Calculated properties

Calculations on Ca2TiIr4Ge3 (P-4m2, tetragonal) with DFT-r2SCAN yield an interband ε_2 averaged over 800–2500 nm of 25.
Calculations on C10H22O4SeSn2 (P-1, triclinic) with r²SCAN+rVV10 yield a shear modulus of 5.7 GPa, a Young's modulus of elasticity of 14.8 GPa, a Poisson's ratio of 0.30, a density ρ of 2.26 g cm⁻³, a bulk modulus −V(∂P/∂V) of 11.7 GPa and an A_U of 2.3.
Calculations on La2MnPd9 (P4/mmm) with DFT-r2SCAN yield a shear modulus of 40.7 GPa, a Young's modulus of elasticity of 110 GPa, a Poisson's ratio of 0.36, a density ρ of 10.3 g cm⁻³, a bulk modulus −V(∂P/∂V) of 127 GPa and an A_U of 0.31.
With r²SCAN+rVV10, we obtain for CsSeO2F (P2_1/m, monoclinic) an avg. Bader charge (Cs) of 0.91 e, an avg. Bader charge (Se) of 2.06 e, an avg. Bader charge (O) of -1.14 e and an avg. Bader charge (F) of -0.70 e.
With DFT-r2SCAN, we obtain for Cr2As3 (C2/m) a mean Bader basin volume V_Bader of Cr of 10.9 Å3 and a mean Bader basin volume V_Bader of As of 21.5 Å3.
With DFT-r2SCAN, we obtain for ordered Ta2.5Nb0.5W2 (P4/mmm, tetragonal) a shear modulus of 61.7 GPa, a Young's modulus of elasticity of 170 GPa, a Poisson's ratio of 0.38, a density ρ of 16.9 g cm⁻³, a bulk modulus −V(∂P/∂V) of 238 GPa and an A_U of 0.13.
With r²SCAN+U+rVV10, we obtain for MnAl2I6Br2 (C2/m) a formation energy of -0.88 eV atom⁻¹.
Calculations on Fe2NbTe3 (P2_1/m, monoclinic) with r²SCAN+rVV10 yield a 11 component of the elastic stiffness tensor in Voigt notation of 38.8 GPa, a 12 component of the elastic stiffness tensor in Voigt notation of 14.2 GPa, a 13 component of the elastic stiffness tensor in Voigt notation of 20.4 GPa, a 22 component of the elastic stiffness tensor in Voigt notation of 78.5 GPa, a 23 component of the elastic stiffness tensor in Voigt notation of 19.5 GPa and a 33 component of the elastic stiffness tensor in Voigt notation of 80.8 GPa.